Formula & Space group & Case & Functional & Remark & Enthalpy relative to the P-4m2 structure [meV/atom] \\
\hline
M'-LuTaO$_{4}$ & P2/c, no. 13 & at 5 gigapascals & revPBE & doubtful: it includes the strain energy of another functional's geometry & -177.8 \\